Computed values

r2SCAN meta-GGA gives an O vacancy with added F near the interface of amorphous HfO2 on amorphous Al2O3 (5.0 Å into the amorphous Al2O3 from interface 1) (remark: one site in one model; not checked against measurements) a binding energy (positive if bound) relative to interstitial F 5.5 Å into the amorphous Al2O3, Fermi level at the CBM of amorphous HfO2 of -1.01 eV.